Calculated properties

- NiSi [Pnma], randomly placed Ti atoms on Ni sites, 6.2 per 100 lattice sites, or 12% of the Ni sites: r2SCAN on PBEsol geometries (remark: a cell changed shape, which a film might not allow) rough proportion of the projected density of states (PDOS) at the Fermi energy due to nickel 62 %, rough proportion of the projected density of states (PDOS) at the Fermi energy due to silicon 16 %, rough proportion of the projected density of states (PDOS) at the Fermi energy due to titanium 22 %
- indium zinc oxide (amorphous, 2 In per 1 Zn), O atom (bonded to 3 In and 1 Zn; to 2 In and 1 Zn without the defect; 2.95 Å from the defect) at interstitial H (charge -1; as H on metal; nearest metals In at 1.8 Å, In at 1.9 Å, In at 3.0 Å, In at 3.4 Å and Zn at 3.7 Å): r2SCAN (remark: such values missed their lab check; a learned potential made the glass; usually not the lowest form at this charge; includes a lasting rearrangement of the glass) nuclear quadrupole coupling constant C_Q of ¹⁷O -2.19 MHz, electric-field-gradient (EFG) asymmetry η 0.57
- gaseous Mo(C2Me2)(CO)5, name: (2-butyne)pentacarbonylmolybdenum: binary-encounter-Bethe (BEB) theory on Hartree-Fock orbitals with an ωB97M-V threshold (remark: not checked against measurements) total ionisation cross section σ_ion for 8 eV electrons 0.144 Å², total ionisation cross section σ_ion for 10 eV electrons 1.08 Å², total ionisation cross section σ_ion for 12 eV electrons 2.21 Å², total ionisation cross section σ_ion for 15 eV electrons 4.05 Å², total ionisation cross section σ_ion for 20 eV electrons 8.22 Å², total ionisation cross section σ_ion for 30 eV electrons 16.6 Å²
- unsupported (0001) nanosheet of 6 cation layers taken from the wurtzite polymorph of AlN (P6_3mc), 2×2 cell, with 1 × (OH⁻ added on the positive face and H⁺ added on the negative face) per 33 Å² cell: r2SCAN on r2SCAN+rVV10 geometries (remark: not checked against measurements; unsure, as the film's gap is nearly or fully closed in r2SCAN+rVV10; includes the effect of the field from its faces' net charge; it may have no barrier to the lower form; only metastable) surface excess energy per unit area relative to the parent crystal and gaseous H2O at 0 K, averaged over both sides 2.318 J/m2, energy above the bulk hexagonal wurtzite phase (P63mc) plus free H2O at 0 K 401.7 meV per cation
- gaseous Ga(NMe2), name: (dimethylamido)gallium: binary-encounter-Bethe (BEB) theory on G0W0 levels//ωB97X-D3(BJ) (remark: not checked against measurements) k_iz (Maxwellian, T_e = 2 eV) 6.5e-16 m³/s, k_iz (Maxwellian, T_e = 3 eV) 4e-15 m³/s, k_iz (Maxwellian, T_e = 5 eV) 2.1e-14 m³/s, k_iz (Maxwellian, T_e = 10 eV) 9.3e-14 m³/s
- adsorbate-free Ru(0001), band of the symmetric Ru-Si stretch of SiH bonded to three Ru (one mode per cell) at the reacting site before the step SiH3* → SiH2* + H* (earlier: SiH4 dissociates at its bond to H), 1.0 nm² cell: r2SCAN+rVV10 (remark: such values missed their lab check in r2SCAN+rVV10; other bonds also changed, which the equation doesn't show) harmonic normal-mode frequency 410 cm^-1
- low-density a-InGaZnO4 model with ρ = 5.24 g·cm⁻³, O atom (bonded to 1 In and 2 Zn; 3.86 Å from the defect) at an O vacancy with one H 2.3 Å away (charge +1; as H on metal; the missing O was bonded to 1 In, 1 Ga and 1 Zn; the metals nearest to the vacant site are In at 2.1 Å, Zn at 2.4 Å, Ga at 3.3 Å, In at 3.5 Å and Zn at 3.7 Å): HSE06 on r2SCAN geometries (remark: such values missed their lab check; a learned potential made the glass; includes a lasting rearrangement of the glass) nuclear quadrupole coupling constant C_Q of ¹⁷O 2.74 MHz
- orthorhombic intermetallic Ca2Pt2Cd [Immm], (100) top surface, current in that plane and perpendicular to [010], single crystal with fully diffuse surfaces: r2SCAN + a Boltzmann size-effect model (remark: not checked against measurements; its bulk resistivity comes from a calculation that missed its lab check) 295 K resistivity of a 5 nm-thick film 24.0 μΩ·cm, 295 K resistivity of a 10 nm-thick film 19.4 μΩ·cm, 295 K resistivity of a 20 nm-thick film 16.7 μΩ·cm
- c-indium oxide, defect pair of Mo substituting for In and F in an interstitial position, charge +1, spin 1/2, on the In site with 6 O at a mean 2.19 Å, about C1 symmetry, nucleus: In with 6 O at 2.17 to 2.31 Å, 3.75 Å from the atom with the most spin: DD-PBE0 on HSE06 geometries NQCC of ¹¹⁵In 180 MHz, Voronoi spin population of the atom 0.004 electrons
- indium zinc oxide (amorphous, 5 In per 1 Zn), Zn atom (bonded to 4 O; 3.39 Å from the defect) at an O vacancy holding one H (charge +1; as H on metal; the missing O was bonded to 3 In; nearest metals In at 1.9 Å, In at 2.0 Å, In at 2.1 Å, Zn at 3.5 Å and In at 3.5 Å): r2SCAN (remark: not checked against measurements; a learned potential made the glass; without the cell's charged background, about 0.2 eV higher per unit of positive charge; with the core hole its sign may differ) initial-state chemical shift of the Zn 1s binding energy from its mean in the defect-free film -0.08 eV, Zn 1s binding energy shift without final-state effects, relative to the same atom in the absence of the defect -0.17 eV
- bilayer of GaSe-type Ga2SSe (S-Ga-Ga-Se from the bottom) on HfS2 sliding from AbC AccA to AbC BaaB stacking, sites lettered from the bottom, anions in capitals, strained to a common lattice: rev-vdW-DF2 (remark: not checked against measurements; sensitive to the choice of valence shells) interlayer binding energy (in AbC AccA stacking) 16.94 meV/Å², E_barrier for interlayer sliding out of AbC AccA stacking 18.30 meV per unit cell, area-normalised sliding barrier out of AbC AccA stacking 1.582 meV Å⁻², ΔE_slide out of AbC BaaB stacking 8.15 meV per unit cell, peak shear stress between the layers when sliding away from AbC AccA stacking 335 MPa
- α-cristobalite SiO2(101) with 4.9 single silanols per nm², reaction O-VO(OiPr)2* + H → O-VO(OiPr)(OCMe2)* + H2 (hydrogen abstraction by a radical; following O-H* + VO(OiPr)3 → O-VO(OiPr)2* + iPrOH; the grafted V is bonded to one O of the surface), 1.63 nm² cell: RPBE//r2SCAN+rVV10 (remark: not checked against measurements) E_a from the adsorbed state -0.01 eV, E_TS relative to separated reactants 0.07 eV, reverse barrier from the adsorbed products 1.09 eV, ΔE‡_overall, largest rise from any state to a subsequent one, desorption step included 0.08 eV
- rhombohedral lanthanum aluminate [R-3c], Ni substituting for Al, charge +1, atom: Al with 6 O at 1.87 to 1.98 Å, 3.8 Å from the defect: HSE06 ΔSCF on r2SCAN geometries (remark: such values missed their lab check, which had only other elements) change in aluminum 2p binding energy from its perfect-crystal value 0.19 eV
- amorphous Ga2O3, O atom (neighbours Ga at 1.82 Å (which has 4 O), Ga at 1.89 Å (4 O), Ga at 1.93 Å (4 O)), defect-free, quenched sample 5, 1 eV broadening, energy scale calibrated to ZnO's measured peak: LAK with a full core hole on r2SCAN geometries (remark: not checked against measurements; a learned potential made the glass) O K-edge σ_abs at peak 1 of 2 1.05 Mb, absolute height of the 2nd of 2 peaks in the oxygen K-edge absorption spectrum 1.17 Mb
- polar Pca2₁ phase of ZrO2 with 12.5 cat.% Gd and compensating vacancies on 3.12% of O sites, (001) film at +2% biaxial strain, one quasi-random Zr28Gd4O62 cell, single domain, axis 1 the long one and 3 along the polarization as counted from fluorite: r2SCAN+rVV10 (remark: not checked against measurements; a more distorted form of the stress-free polar phase is lower) piezoelectric tensor element e33 -1.82 C m⁻², piezoelectric tensor element e31 -1.89 C m⁻², piezoelectric tensor element e32 -1.53 C m⁻², piezoelectric tensor element e15 -0.26 C m⁻², piezoelectric tensor element e24 0.61 C m⁻²
- gaseous TiCl3(OEt), name: trichloro(ethoxo)titanium: G0W0@ωB97X-D3(BJ)//ωB97X-D3(BJ) (remark: not checked against measurements) binding energy of occupied level 7, counted from the highest, with levels of like energy grouped 13.4 eV, binding energy of occupied level 8, counted from the highest, with levels of like energy grouped 14.2 eV, binding energy of occupied level 9, counted from the highest, with levels of like energy grouped 14.4 eV, binding energy of occupied level 10, counted from the highest, with levels of like energy grouped 15.5 eV, binding energy of occupied level 11, counted from the highest, with levels of like energy grouped 17.0 eV, binding energy of occupied level 12, counted from the highest, with levels of like energy grouped 17.1 eV